First-principles data

formula	symmetry	case	functional	remark	result
Ti3Mo3Co7	R3m	-	EAM (force field)	without LO-TO splitting	top optical phonon 374 cm-1
ScNbAs2	P-6m2	under 7.5 GPa pressure	GGA-PBEsol	-	lattice constant a 3.576 Å; lattice constant c 12.69 Å; density 6.800 g/cm³; mean distance to the nearest neighbour 2.581 Å; shortest distance from Sc to its first shell of neighbours 2.582 Å; longest distance from Sc to its first shell of neighbours 2.652 Å